wurtzite AlN, Li_Al-Hᵢ associate, charge +1, spin 1, about Cs symmetry, nucleus: N with 3 Al at 1.90 to 1.94 Å and 1 Li at 2.03 Å, with the most spin, mean of 2 alike by DD-PBE0 on HSE06 geometries (remark: the ground state is unsure) => isotropic ¹⁴N hyperfine coupling a 9.25 MHz, axial ¹⁴N hyperfine coupling b (A∥ = a + 2b) 17.6 MHz, quadrupole coupling eQVzz/h of ¹⁴N 5.65 MHz, net spin on the atom (in its Voronoi cell) 0.750 electrons
hexagonal GaN, Ca_Ga-Mn_Ga associate, charge 0, spin 3/2, about Cs symmetry, nucleus: N with 1 Mn at 1.77 Å, 2 Ga at 1.97 Å and 1 Ca at 2.29 Å, 1.77 Å from the atom with the most spin by DD-PBE0 on HSE06 geometries => isotropic ¹⁴N hyperfine coupling a -3.88 MHz, axial ¹⁴N hyperfine coupling b (A∥ = a + 2b) -1.47 MHz, quadrupole coupling eQVzz/h of ¹⁴N 1.58 MHz, net spin on the atom (in its Voronoi cell) -0.065 electrons
h-BN (#194), C_B-Mg_B associate, at the measured lattice, charge +1, spin 1/2, about C1 symmetry, nucleus: N with 3 B at 1.45 to 1.46 Å, 2.41 Å from the atom with the most spin by PBEsol on HSE06 geometries => isotropic ¹⁴N hyperfine coupling a 5.74 MHz, axial ¹⁴N hyperfine coupling b (A∥ = a + 2b) 2.25 MHz, net spin on the atom (in its Voronoi cell) 0.037 electrons
beta-Si₃N₄, Mg_Si-Oᵢ associate, charge -1, spin 1/2, about Cs symmetry, nucleus: N with 3 Si at 1.74 Å, 2.97 Å from the atom with the most spin by DFT-HSE06 => isotropic ¹⁴N hyperfine coupling a 0.63 MHz, axial ¹⁴N hyperfine coupling b (A∥ = a + 2b) 0.95 MHz, quadrupole coupling eQVzz/h of ¹⁴N -2.44 MHz, field-gradient asymmetry η 0.06, net spin on the atom (in its Voronoi cell) 0.014 electrons, net p spin on the atom (in its PAW sphere) 0.010 electrons